Calculated properties

compound; space group; case; method; remark; result; measured
GaAlN2; -; (110) film, about 8 Å thick ({100} on the underlying cubic axes); DFT (r2SCAN); -; EA 2.98 eV; -
rock-salt AlN; -; C-on-N substitution (CN), 1 out of 16; hybrid DFT (HSE06); -; "calculated maximum gap around the Fermi energy 5.048 eV; calculated gap between the highest occupied and lowest unoccupied levels 0.000 eV; net spin magnetisation per cell 1 Bohr magnetons; maximum site-projected spin moment 0.202 Bohr magnetons"; undoped AlN (phase not stated): band gap 6.2 eV (extrapolated to 0 K, Varshni fit)
FeCo2Pt; C2/m; (010) surface, 5.2 Å film; DFT (LDA); -; "density of electronic states g(E) within roughly 0.2 eV on either side of the Fermi level 1.161 states/eV per atom; spin polarization ratio near the Fermi energy -61.44 %; maximum site-projected spin moment 2.844 Bohr magnetons"; -
monoclinic Mg3ZnO4; C2/m; neutral vacancy on the Mg sublattice (VMg) (site 1 of 2), pure-element reservoirs, 32-atom supercell; PET-OMat-S+D3(BJ) (machine-learned potential); -; formation energy 7.84 eV; -
monoclinic Na2Sb2TeSe3; Pm; -; PW91; -; conduction-band effective mass 0.16 m_0; -
tetragonal Pb2TeS; P4/mmm; -; DFT-PBE; -; atomic volume 31.5 Å3/atom; -
cubic MgCdAl4O8; F-43m; -; MACE-MPA-0+D3(BJ) (machine-learned potential); -; atomic volume 10.1 Å3/atom; -
cubic Na3AgIn2; Fd-3m; Zn-on-Ag substitution (ZnAg), 1 out of 4; optB88-vdW; doubtful: it includes the strain energy of another functional's geometry; substitutional energy 0.22 eV; -
orthorhombic Ti2TaPd3Ge3; Amm2; -; DFT-PBE; -; calculated bandgap 0.00 eV; -
hexagonal TaGe2; P6222; (0001)-oriented surface, 9.0 Å slab; AM05; doubtful: it includes the strain energy of another functional's geometry; E_surf 2.07 J/m²; -
zinc-blende ZnTe; -; (110)-oriented surface, 6.6 Å slab; DFT-PBE; -; EA 3.55 eV; ZnTe (F-43m): electron affinity 3.5 eV (300 K)
trigonal MgLaGa; P31m; neutral vacancy on the Mg sublattice (VMg), pure-element reservoirs, 27-atom supercell; PET-OMat-S (machine-learned potential); -; formation energy 1.25 eV; -
rhombohedral KYS2; R-3m; (11-20)-oriented surface, 8.1 Å slab; hybrid DFT (HSE06); -; IP 5.34 eV; -
WC-type NbN; -; (11-20)-oriented surface, 8.9 Å slab; DFT-PBE; -; density of electronic states g(E) within roughly 0.2 eV on either side of the Fermi level 0.558 states/eV per atom; -
monoclinic BaPbTiSnO6; Pm; -; DFT-PBE; -; conduction-band effective mass 0.53 m_0; -
GaAlAs2; -; (11-20) film, about 10 Å thick ({110} on the underlying cubic axes), with P for the outermost As; PBEsol+D3; -; calculated minimum direct band gap 0.987 eV; -
tetragonal Si3C2Ge; I-4m2; (100)-oriented surface, 8.1 Å slab; DFT-PBEsol; -; density of electronic states g(E) within roughly 0.2 eV on either side of the Fermi level 0.183 states/eV per atom; -
cubic InGa3Sb4; P-43m; -; DFT-PBE; doubtful: the k-mesh, or the interpolation on it, may be too coarse; "polycrystalline shear modulus in the Voigt-Reuss-Hill approximation 17.38 GPa; VRH-averaged elastic modulus E 45.87 GPa; Poisson's ratio νH in the Hill approximation 0.320; calculated Vickers hardness (empirical relation) 2.624 GPa; polycrystalline longitudinal elastic wave velocity vl 3.510 km s⁻¹; speed of sound (shear waves, polycrystal) 1.807 km s⁻¹"; -
orthorhombic Ti2SeS; Imm2; (100)-oriented surface, 8.2 Å slab; DFT-PBEsol; -; E_surf 1.66 J/m²; -
orthorhombic BaZnF4; Cmc21; (010)-oriented surface, 21.8 Å slab; r2SCAN+D3(BJ)-ATM; -; IP 7.56 eV; -
orthorhombic Mn2InB2; Cmmm; (100)-oriented surface, 8.6 Å slab; PET-OMat-S (machine-learned potential); -; E_surf 2.02 J/m²; -
Si4CGe3; R3m; neutral Ge vacancy (site 2 of 3), 32-atom cell; GFN1-xTB (tight binding); -; density of electronic states g(E) within roughly 0.4 eV on either side of the Fermi level 0.169 states/eV per atom; -
cubic OsSe2; Pa-3; (001)-oriented surface, 11.9 Å slab; DFT-PBEsol; -; EA 4.70 eV; -
InP; -; (110) thin film, about 12 Å thick, with arsenic in place of the outermost phosphorus; HSE06@PBE; -; calculated bandgap 1.64 eV; -
SnGe; P21/m; -; DFT (LDA); -; density of electronic states g(E) within roughly 0.4 eV on either side of the Fermi level 0.101 states/eV per atom; -
orthorhombic CoNi2Al2; Imm2; -; EAM (force field); doubtful: it relaxed to a cell whose proportions differ from the given one's by over 8%; "polycrystalline shear modulus in the Voigt-Reuss-Hill approximation 71.86 GPa; VRH-averaged elastic modulus E 189.9 GPa"; -
trigonal Mg2SSe; P3m1; (11-20)-oriented surface, 12.5 Å slab; HSE06@PBE; -; IP 6.98 eV; -
In3GaTeSe3; P3m1; Si substituting for In (next to 1 In and 3 Se), 16.7% Si; r2SCAN+rVV10; doubtful; "net spin magnetisation per cell 0.184 Bohr magnetons; maximum site-projected spin moment 0.048 Bohr magnetons"; -
tetragonal Ga2AlPAs2; I-4m2; (100)-oriented surface, 5.9 Å slab; PW91; doubtful: it includes the strain energy of another functional's geometry; E_surf 0.71 J/m²; -
MgSiO3; C2/m; -; DFT-PBEsol; -; compression modulus 171 GPa; MgSiO3 (Ca-poor pyroxene): bulk modulus 108 GPa (adiabatic)
Ni6InAs; P4/mmm; Al substituting for In, 1 in 4; DFT-PBEsol; -; "a-axis length 3.589 angstrom; unit-cell parameter c 7.174 angstrom; mean dopant-site bond length (CN = 12) 2.524 angstrom; atomic volume change ΔΩ/Ω0 -1.609 %"; -
orthorhombic Hf4Tl2Sn; Cmmm; -; DFT-PBEsol; -; "ρ_calc 13.66 g/cc; mean nearest-neighbor separation 2.847 angstrom; a-axis length 5.684 angstrom; cell parameter along the b axis 9.845 angstrom; unit-cell parameter c 5.394 angstrom; mean separation ⟨d⟩ between thallium and its 12 closest neighbors 3.060 angstrom"; -